Computed values

DFT-r2SCAN gives Ba2BiTaO6 (R-3, No. 148) a formation energy of -2.81 eV per atom.

DFT-HSE06 predicts that YSiGe (P-6m2, No. 187) (P-6m2-type order, 33% pairs of dissimilar atoms) (remark: doubtful: it includes the strain energy of another functional's geometry) has a formation energy of -0.49 eV per atom.